Computed values

| compound | space group | case | functional | remark | result |
|---|---|---|---|---|---|
| GeSi4C5 | I-4m2 | -2.4% uniaxial strain along [110] | PET-OMat-S+D3(BJ) (machine-learned potential) | - | strain energy 5.646 meV atom⁻¹; tension-positive uniaxial stress -7.062 GPa |
| CdZn2S3 | Imm2 | under biaxial strain of +1% in the (100) plane | PET-OMat-S+D3(BJ) (machine-learned potential) | - | strain energy 1.594 meV atom⁻¹; average in-plane stress (tensile positive) 1.218 GPa |
| TiSi2O6 | C2 | uniaxial strain ∥ [010]: -3.6%, transverse dimensions constant | rigid-ion Morse (force field) | - | strain energy 3.821 meV atom⁻¹; tension-positive uniaxial stress -2.394 GPa |
| S | Pbam | uniaxial strain ∥ [001]: +2%, transverse dimensions constant | DFT-LDA | doubtful | strain energy 5.941 meV atom⁻¹ |
| Ga6Al2NP7 | Pm | under biaxial strain of +0.8% in the (100) plane | GFN1-xTB (tight binding) | - | strain energy 1.165 meV atom⁻¹; average in-plane stress (tensile positive) 1.094 GPa |
| MgZnSSe | P3m1 | under biaxial strain of +1% in the (0001) plane | MACE-MPA-0 (machine-learned potential) | - | strain energy 1.483 meV atom⁻¹; average in-plane stress (tensile positive) 0.995 GPa |
| HfSnO4 | Cmmm | +3% shear, axes [010] and [001] | GGA-PBE | - | strain energy 3.191 meV atom⁻¹; τ 2.680 GPa |
| PdAu4Cu3Sn4 | C2/m | +1.6% axial strain in the [010] direction | PET-OMAD-S (machine-learned potential) | - | strain energy 1.185 meV atom⁻¹; tension-positive uniaxial stress 1.373 GPa |
| W3Mo | P2/m | +1.5% shear, axes [001] and [010] | GGA-PBEsol | - | strain energy 1.730 meV atom⁻¹; τ 2.256 GPa |
| B2 CoGa | - | -0.8% axial strain in the [111] direction | PET-MAD-S 1.6 (machine-learned potential) | - | strain energy 0.643 meV atom⁻¹; tension-positive uniaxial stress -2.276 GPa |
| Ge7C | P3m1 | biaxially strained by +1.6% in the (0001) plane, cell otherwise fixed | PET-MAD-S 1.6 (machine-learned potential) | - | strain energy 5.750 meV atom⁻¹; average in-plane stress (tensile positive) 2.758 GPa |
| Al3PAs2 | Imm2 | +1% axial strain in the [010] direction | PET-OMAD-S (machine-learned potential) | - | strain energy 0.680 meV atom⁻¹; tension-positive uniaxial stress 0.986 GPa |
| CaMg2Bi2 | P-3m1 | -1% axial strain in the [1-100] direction | r²SCAN | - | strain energy 0.629 meV atom⁻¹; tension-positive uniaxial stress -0.655 GPa |
| 2H-WSe2 | - | biaxially strained by +2.4% in the (0001) plane, cell otherwise fixed | PBE+D3(BJ) | - | strain energy 15.87 meV atom⁻¹; average in-plane stress (tensile positive) 5.163 GPa |
| Li2PdP2O7 | Imma | +1.5% axial strain in the [100] direction | GGA-PBE | - | strain energy 0.133 meV atom⁻¹; tension-positive uniaxial stress 0.369 GPa |
| CdNi3O4 | Pm-3m | -0.5% uniaxial strain along [111] | CHGNet 0.3.0 (machine-learned potential) | - | strain energy 0.099 meV atom⁻¹; tension-positive uniaxial stress -0.605 GPa |
| Pb2HfTiO6 | Pmm2 | under biaxial strain of +1% in the (001) plane | GGA-PBE | - | strain energy 1.708 meV atom⁻¹; average in-plane stress (tensile positive) 1.936 GPa |
| LuScSi2O7 | C2 | -2.25% axial strain in the [100] direction | SevenNet-l3i5 (machine-learned potential) | - | strain energy 4.297 meV atom⁻¹; tension-positive uniaxial stress -4.915 GPa |
| SnGe2SiO8 | Immm | +1.5% axial strain in the [001] direction | rigid-ion Morse (force field) | - | strain energy 2.456 meV atom⁻¹; tension-positive uniaxial stress 5.251 GPa |
| Pt3NiAl4 | R3 | +2% axial strain in the [1-100] direction | GGA-PBEsol | - | strain energy 3.506 meV atom⁻¹; tension-positive uniaxial stress 4.063 GPa |
| SnPb2S3 | I4/mmm | -0.75% axial strain in the [001] direction | SCAN | - | strain energy 0.690 meV atom⁻¹; tension-positive uniaxial stress -1.101 GPa |
| InSc3O6 | R3 | under biaxial strain of -1% in the (0001) plane | GGA-PBE | - | strain energy 2.769 meV atom⁻¹; average in-plane stress (tensile positive) -3.400 GPa |
| RbYOTe | Pmm2 | under biaxial strain of -2.25% in the (001) plane | GGA-PBE | - | strain energy 4.099 meV atom⁻¹; average in-plane stress (tensile positive) -0.871 GPa |
| Cd2HgZnSe4 | Cm | under biaxial strain of -2% in the (001) plane | Stillinger-Weber (force field) | - | strain energy 6.619 meV atom⁻¹; average in-plane stress (tensile positive) -2.019 GPa |
| TaW3N4 | Amm2 | biaxially strained by +2% in the (001) plane, cell otherwise fixed | PET-OMAD-S (machine-learned potential) | - | strain energy 20.34 meV atom⁻¹; average in-plane stress (tensile positive) 15.33 GPa |
| PtNiTe2 | R3m | under biaxial strain of -0.8% in the (0001) plane | PET-OMAD-S (machine-learned potential) | - | strain energy 1.168 meV atom⁻¹; average in-plane stress (tensile positive) -1.157 GPa |
| Ge2ZrTiO6 | R3m | uniaxial strain ∥ [0001]: +2.4%, transverse dimensions constant | GGA-PBE | - | strain energy 2.552 meV atom⁻¹; tension-positive uniaxial stress 2.782 GPa |
| NaCl-type GdS | - | under biaxial strain of +3% in the (11-20) plane | SevenNet-0 (machine-learned potential) | - | strain energy 15.01 meV atom⁻¹; average in-plane stress (tensile positive) 3.631 GPa |
| LaRu4P12 | Im-3 | under biaxial strain of -2.4% in the (111) plane | PET-OMAD-S (machine-learned potential) | - | strain energy 19.10 meV atom⁻¹; average in-plane stress (tensile positive) -8.607 GPa |
| WMoS3Se | P3m1 | under biaxial strain of +1% in the (0001) plane | PET-MAD-S 1.6+D3(BJ) (machine-learned potential) | - | strain energy 3.231 meV atom⁻¹; average in-plane stress (tensile positive) 2.774 GPa |
| Hg2ZnTe3 | Imm2 | -2.25% axial strain in the [100] direction | GGA-PBE | - | strain energy 2.349 meV atom⁻¹; tension-positive uniaxial stress -0.962 GPa |
| Si | I-43m | +3.6% uniaxial strain along [001] | DFT-LDA | - | strain energy 11.09 meV atom⁻¹; tension-positive uniaxial stress 4.651 GPa |